{"formula": "BaSrTi2O6", "sg": "P4mm", "case": "+0.8% uniaxial strain along [110]", "xc": "PBEsol", "remark": "doubtful", "longest center-to-vertex distance in the Sr coordination polyhedron [Å]": 2.805}
{"formula": "Ba2SrTi3O9", "sg": "Pm, monoclinic", "case": "(001) biaxial strain, ε = +1.6%", "xc": "PBE", "longest center-to-vertex distance in the Sr coordination polyhedron [Å]": 3.074, "(001) out-of-plane strain [%]": -2.308}